Compound; Space group; System; Functional; Result
AgScSeTe; R3m; -; PBEsol; "theoretical density 6.150 g/cm3; average distance from each atom to its closest neighbor 2.632 Å; unit-cell edge length a 4.394 Å; unit cell dimension c 17.41 Å; average of the 4 shortest interatomic distances from the Ag site 2.650 Å"
Zr3Pt2NiGe3; P3m1; -0.5% biaxial strain in the (11-20) plane; PBEsol; calculated direct gap Eg,dir 1.311 eV